Calculations on C₁₂H₈O₄N₂ (P1̄) with DFT-HSE06 yield a calculated energy band gap of 3.36 eV.
With DFT-HSE06, we obtain for PuHICl (R3m) a calculated energy band gap of 2.98 eV.